DFT results

| compound | symmetry | case | functional | atomic volume [Å^3/atom] |
|---|---|---|---|---|
| TaMoW2N4 | #156 | uniaxial [1-100] strain of -3.6% | DFT (PBE) | 10.1 |